Task: estimate the MACE-MPA-0 (machine-learned potential) result for PbAl2ZrO6 [P-3m1] (remark: without LO-TO splitting).
Answer: highest optical phonon frequency at Γ 837 cm^-1

Task: estimate the r2SCAN+D3(BJ) result for the neutral Se vacancy (V_Se) (site 6 of 6) in Hf3ZrS2Se6 [P3m1] (36-atom simulation cell, with respect to the elemental phases).
Answer: energy of formation 3.6 eV

Q: What does BLYP give for the neutral Sb vacancy (V_Sb) (site 3 of 4) in a sheet of Sb4STe5 (supercell of 20 atoms) (remark: doubtful: the moment doesn't fit the electron count, so bands are partly filled on this k-mesh)?
A: The total spin moment per cell is 1.192 μ_B and the largest local magnetic moment (spin contribution) is 0.322 μ_B.

Task: estimate the DFT-PBEsol result for a (100) slab of Ti4CoCu3 [I4mm] (film 8.6 angstroms in thickness).
Answer: workfunction 4.3 eV

Q: What does vdW-DF-cx give for a substitutional B impurity at the C site (B_C) (next to 3 Hf and 3 Zr) in Hf2Zr3C2N3 [R3m] (on 1 of 8 sublattice sites)?
A: The DOS near E_F (about ±0.4 eV) is 0.236 states/eV per atom.

Q: What does SOGGA give for the (010) surface of BaAg [Pnma] (7.3 Å film) (remark: doubtful: it includes the strain energy of another functional's geometry)?
A: The E_surf is 0.6 J/m^2.

Task: estimate the DFT-PBEsol result for a neutral O interstitial in CrNiGe [Cmcm] (24-atom cell, from the pure elements).
Answer: energy of formation 0.2 eV

Task: estimate the sX-LDA result for a (001) slab of TlO4Br [Pnma] (film 3.8 angstroms in thickness).
Answer: electron affinity (EA) 3.5 eV